Calculated properties

rev-vdW-DF2 predicts that an ordered monolayer of the carboxylic acid C5H10O2 (R-COOH → RCOO* + H*, R = butyl, H* on a surface anion) on clean (10-10) facet of AlN (Γ = 3.24 molecules nm⁻², 1/cell) (remark: this kind of calculation missed its lab check; such changes were mostly too negative) has a ΔΦ (vacuum level shift, no band bending) of -1.50 eV. collision-limit rate theory on CCSD(T)//ωB97X-D3(BJ) gives the gas-phase protolysis TiH2F2 + H2 → TiH3F + HF (remark: the same calculation in ωB97M-V missed its lab check on rates; no saddle was found, and the real rate may be far lower) a decadic logarithm of an upper limit on the reaction rate constant in cm³ per molecule per second at 100 °C in the high-pressure limit of -39.4, a decadic logarithm of an upper limit on the reaction rate constant in cm³ per molecule per second at 200 °C in the high-pressure limit of -32.8, a decadic logarithm of an upper limit on the reaction rate constant in cm³ per molecule per second at 300 °C in the high-pressure limit of -28.5 and a decadic logarithm of an upper limit on the reaction rate constant in cm³ per molecule per second at 400 °C in the high-pressure limit of -25.5. PBE0-D3(BJ)//ωB97X-D3(BJ) gives the gas-phase abstraction IrH(CO)4 + NH2 → Ir(CO)4 + NH3 (remark: the same calculation in ωB97M-V missed its lab check on transition metals' reaction enthalpies; strong spin-orbit coupling is left out) a ΔH of reaction at 298 K of -143.6 kJ/mol. ωB97M-V/SMD//B3LYP-D4 with 12 explicit outer waters and a learned potential's vibrations gives the aqueous conversion of [WO2(C3H3O4)2(OH)]⁻ (octahedral, singlet, ligand bound by 3 carboxyl O, protonated at carboxyl O ×2) to [WO(C3H2O4)(C3H3O4)(OH)2]⁻ (octahedral, singlet, ligand bound by 3 carboxyl O, protonated at carboxyl O) (balanced by liquid water; ligand, in any protonation state: malonate) (remark: not checked against measurements; unsure by about 10 kJ/mol) a ΔG° at 25 °C of 2.0 kJ/mol. ωB97M-V//ωB97X-D3(BJ) gives the gas-phase protolysis Co(EtCp)2 + HI → Co(EtCp)I + EtCpH (EtCpH: 1-ethylcyclopentadiene) an Eckart transmission coefficient κ of the highest transition state at 100 °C on the quartet path of 1, an Eckart transmission coefficient κ of the highest transition state at 200 °C on the quartet path of 1, an Eckart transmission coefficient κ of the highest transition state at 300 °C on the quartet path of 1 and an Eckart transmission coefficient κ of the highest transition state at 400 °C on the quartet path of 1. r2SCAN+rVV10//rev-vdW-DF2 gives the reaction Co(Me-amd)2* → Co(CH3NC(CH3)NCH2)(Me-amd)* + H* on Co/Si-terminated CoSi(100) precovered with 3.8 I per nm² (1.56 nm² cell, Me-amd: N,N'-dimethylacetamidinate) (remark: the same calculation in rev-vdW-DF2 missed its lab check on clean surfaces' barriers; the barrier may be far too high, as the path may not begin at the reactant's lowest pose; the search may have missed a lower arrangement of the layer; any barrier to entering the layer is left out; the slab's lower magnetic state isn't used; may be bound too weakly, as this method favours another spin) a transition-state energy referenced to the vapour-phase reactant of -3.07 eV. G0W0@ωB97X-D3(BJ)//ωB97X-D3(BJ) predicts that gaseous SnH2I2 (name: dihydridodiiodotin) has a negative of the energy of occupied level 1 relative to vacuum, counted from the highest, degenerate levels grouped of 9.8 eV. r2SCAN + one-dimensional multiphonon theory with HSE06 coupling predicts that Ca_{Ga}-Be_{Ga} in gallium nitride (total spin moment of 1 μB in the +1 charge state and 0 μB in the 0 charge state) (remark: one charge would lose its carrier to a band; from an extrapolated curve; such values missed their lab check badly, and real capture can be far faster) has a direct non-radiative multiphonon capture cross-section for holes at 300 K, defect initially in charge state 0 of 9.5e-19 cm². LDA on r2SCAN+rVV10 geometries gives a short-circuited VN(001)/PbZr0.5Ti0.5O3(001)/VN(001) heterostructure with PbZr0.5Ti0.5O3 in the tetragonal P4mm phase (17 cation planes thick, ending in (Zr,Ti)O2, ordered alloy, rock-salt VN strained to fit the film, abrupt single-domain model) (remark: the same calculation in r2SCAN+rVV10 missed its lab check; sensitive to spin; carriers spilled into the film in r2SCAN+rVV10, so barriers and fields reflect a pinned band edge, not the interface; includes any change in the interface's bonding) an electron barrier change ΔΦn upon polarization switching (away from the electrode minus toward it) of 0.63 eV. r2SCAN+rVV10 predicts that AlEt3 adsorbed on bare MgO(100) (coverage 0.71 per nm², intact) (remark: not checked against measurements; counts from the monomer, though the vapour can be largely dimers) has an E_ads (negative for stable adsorption) of -2.10 eV. DD-r2SCAN predicts that Mg on Hf's site next to interstitial H in monoclinic HfO2 [P21/c] (net spin 1 μB at charge 0 and 0 μB at charge -1) (remark: one charge is never the lowest (negative U); the host also self-traps holes; from an extrapolated curve; such barriers missed their lab check, and real ones can be far lower) has a classical barrier for hole capture at charge state -1 (configuration-coordinate diagram) of 0.00 eV and an activation barrier for capture of a hole at charge -1, Marcus model of 0.01 eV. r2SCAN molecular dynamics gives the recoil ejection of N from the surface of initially bare Mo(110), then modified (added N: 10.7 per nm²) (kick along the outward normal to the N atom, which has 3 N-Mo bonds to the surface and lies 0.33 Å below the highest atom, 0.84 nm² cell at 0 K) (remark: this method missed its lab check on differences between elements' cohesive energies; a weaker kick sends it skimming sideways, and might free it in the end) a min. recoil energy required for ejection of 9.69 eV and a recoil-threshold to frozen-atom-removal energy ratio of 1.37. binary-encounter-Bethe (BEB) theory on Hartree-Fock orbitals with an ωB97M-V threshold predicts that gaseous SiMe3I (name: iodotrimethylsilane) (remark: this method missed its lab check) has a maximum total ionisation cross section by electron impact of 17.3 Å². r2SCAN+rVV10 gives the band of the Si-O stretch of OH bonded to Si (mixed with the motion of the slab's own bonds; the higher in wavenumber of 2 such; one mode per cell) at the reacting site before the step O-HfCl3* + H2O2 → O-HfCl2(OOH)* + HCl (earlier: HfCl4 binds at O-H and loses Cl as HCl) on α-cristobalite SiO2(101) with 4.9 single silanols per nm² (1.6 nm² cell) (remark: such values missed their lab check in r2SCAN+rVV10) a harmonic vibrational wavenumber ν̃ of 988 cm⁻¹ and a harmonic frequency with H replaced by D of 963 cm⁻¹. DD-r2SCAN + one-dimensional multiphonon theory with HSE06 coupling predicts that P_{O} in monoclinic gallium oxide (on O bonded to 4 Ga at 2.01 Å on average, magnetization 0 μB per cell at charge +5 and 1 μB per cell at charge +4) (remark: it has rearranged away from the named sites; the same atoms are lower as another defect; one charge is never the lowest (negative U); an unsure charge correction; the carrier changes its orbital on the way; from an extrapolated curve; near or past the s-wave limit, so it only shows fast capture; such values missed their lab check badly, and real capture can be far faster) has a direct nonradiative multiphonon electron capture cross section at T = 300 K, initial charge state +5 of 3.6e-13 cm². r2SCAN meta-GGA gives cleavage through a sheet of Al on Ru sites in the (0001) plane of ruthenium [P63/mmc] (Al coverage of the plane 15.79 atoms nm⁻² or 1 per primitive 1×1 cell, no net cell charge, cleavage through a 2.13 Å interlayer gap) a tensile stress across the cleavage plane when rigidly opened by 0.25 Å of 29.4 GPa, a tensile stress across the cleavage plane when rigidly opened by 0.45 Å of 37.6 GPa, a tensile stress across the cleavage plane when rigidly opened by 0.56 Å of 38.5 GPa, a tensile stress across the cleavage plane when rigidly opened by 0.65 Å of 37.9 GPa, a tensile stress across the cleavage plane when rigidly opened by 0.9 Å of 32.7 GPa and a tensile stress across the cleavage plane when rigidly opened by 1.4 Å of 18.1 GPa. HSE06 at r2SCAN's lattice gives Mg on Ga's site next to O on As's site in zinc-blende GaAs [F-43m] (charge -2, Cs symmetry, local vibrational mode: the highest of 3) a vibrational wavenumber in the harmonic approximation using a cell with 64 sites and a single k point of 529 cm⁻¹. DFT (PBEsol) predicts that wz-AlN:Ca,Zr with 16.7% Ca and 16.7% Zr as percentages of all cation sites ((0001) film with εxx = εyy = +1% in the film plane, one Al32Ca8Zr8N48 SQS supercell, all dipoles reversed together via the layered hexagonal structure) (remark: not checked against measurements) has an activation barrier for ferroelectric switching of 209.9 meV per formula unit, a total energy change on polarization reversal with the dopant configuration frozen of -16.0 meV per formula unit and a Ps along c (ΔP/2) of 103.8 μC/cm2. HSE06 hybrid DFT gives Fe on Y's site in cubic Y2O3 [Ia-3] (on the Y site with 6 O neighbours at a mean 2.28 Å, net spin 4 μB at charge +1 and 5 μB at charge 0) a (+1/0) defect level above the top of the valence band of 0.91 eV and a (+1/0) defect level below the bottom of the conduction band of 4.75 eV. r2SCAN+rVV10//rev-vdW-DF2 gives CHCCCH(ads) on Rh(100) (remark: the same calculation in rev-vdW-DF2 missed its lab check) an adsorption energy (negative values indicate binding) of -5.57 eV and a formation energy referenced to gas-phase CH4 and H2 of 4.16 eV. HSE06 hybrid DFT gives Sb_{Si}-Sb_{Si} in silicon (total spin moment of 0 μB in the +2 charge state and 1 μB in the +1 charge state) (remark: the pair isn't bound at some charges; depends on the cell's size; such barriers missed their lab check, and real ones can be far lower) a Marcus electron-capture barrier, q = +2 of 1.18 eV. LAK on r2SCAN geometries predicts that an O atom (bonded to 3 Ga; 2.87 Å from the defect) at an O vacancy (charge +2; the missing O was bonded to 3 Ga; nearest metals Ga at 2.4 Å, Ga at 2.7 Å, Ga at 2.9 Å, Ga at 3.3 Å and Ga at 3.5 Å) in amorphous mixed oxide of indium, gallium and zinc in the atomic proportions 1:4:1 (remark: such values missed their lab check; a learned potential made the glass) has a ¹⁷O QCC (C_Q) of 4.33 MHz. r2SCAN-D4/SMD//B3LYP-D4 gives Ge–O scission by OH⁻(aq) in the Ge(OH)3-OSiH3 cluster representing the oxide of SiGe (microsolvated with 1 extra H2O, 1 mol·L⁻¹ etchant, associative (via adduct)) (remark: this method missed its lab check; with so few waters the separated reactants lie too high, so the etchant seems too reactive) a Gibbs free energy of association of the separated reactants into the reactant complex at 25 °C of -34.8 kJ/mol, a ΔG(separated reactants → TS1) for Ge-O formation with 2 H transfers at 25 °C of -8.9 kJ/mol, a free energy of the adduct intermediate relative to the isolated reactants at 25 °C of -57.6 kJ/mol, a Gibbs energy of the Ge–O cleavage transition state (TS2) at 25 °C measured from the reactants at infinite separation of -29.9 kJ/mol and a Gibbs free energy change from the separated reactants to the product complex at 25 °C of -44.9 kJ/mol. r2SCAN meta-GGA predicts that interstitial O near the interface of amorphous HfO2 on amorphous In2O3 (2.4 Å into the amorphous HfO2 from interface 1, bonded to 1 Hf + 2 O at charge +2, bonded to 2 Hf + 2 In at charge -2, Fermi level at the VBM of amorphous In2O3, against O2 molecules) (remark: one site in one model; its depth differs with its charge; not checked against measurements) has a ΔEf, charge state +2 of 0.76 eV.